Crystal; System; Theory; Remark; C_Q (e²qQ/h) of ¹⁷O [MHz]
amorphous InGaZnO4; "O atom (bonded to 3 In and 1 Zn; 3.28 Å from the defect) at an O vacancy holding two H (charge +2; as one H on metal and a hydroxyl; the missing O was bonded to 1 Ga and 3 Zn; nearest metals Zn at 1.8 Å, Zn at 1.9 Å, Zn at 2.7 Å, Ga at 3.1 Å and In at 3.4 Å)"; LAK on r²SCAN geometries; "such values missed their lab check; a learned potential made the glass"; -3.20